Simulation summary

r2SCAN run on Pt₄Cu (space group I4/m, No. 87) finished: a-axis length = 6.137 Å, c lattice constant = 3.885 Å, density = 19.16 g/cm3, ⟨d_NN⟩ = 2.702 Å, average distance from Cu to its 12 nearest neighbors = 2.739 Å
r2SCAN run on Nb₃As₂P (space group Imm2, No. 44) finished: a-axis length = 3.428 Å, unit cell dimension b = 10.23 Å, c lattice constant = 11.66 Å
r2SCAN run on SrPt₂Si (space group P6₂22, No. 180) finished: a-axis length = 6.158 Å, c lattice constant = 7.404 Å, density = 10.36 g/cm3, ⟨d_NN⟩ = 2.555 Å, shortest interatomic contact = 2.348 Å
r2SCAN run on BaBi₂O₆ (space group Fddd, No. 70), substitutional tungsten on the bismuth site (W_Bi), site fraction 1/8 finished: a-axis length = 7.927 Å, unit cell dimension b = 8.107 Å, c lattice constant = 19.29 Å, mean dopant–neighbour distance over the 6 closest atoms = 1.934 Å, volume change per atom = -0.810 %
HSE06 run on MgCd₂S₂Se (space group Cm, No. 8) finished: a-axis length = 15.38 Å, unit cell dimension b = 4.178 Å, c lattice constant = 9.932 Å
PBEsol run on Th3P4-type Hf₃N₄, substitutional erbium on the hafnium site (Er_Hf), site fraction 1/12 finished: a-axis length = 6.676 Å, mean dopant–neighbour distance over the 8 closest atoms = 2.366 Å, volume change per atom = 1.121 %
r2SCAN run on PbTi₃O₇ (space group P2₁/m, No. 11), substitutional indium on the titanium site (In_Ti) (site 3 of 3), site fraction 1/12 finished: a-axis length = 6.659 Å, unit cell dimension b = 3.806 Å, c lattice constant = 10.80 Å, mean dopant–neighbour distance over the 6 closest atoms = 2.139 Å, volume change per atom = 1.370 %
PBEsol run on Mg3La3Ir2Au (space group P31m) finished: a-axis length = 7.552 Å, c lattice constant = 4.094 Å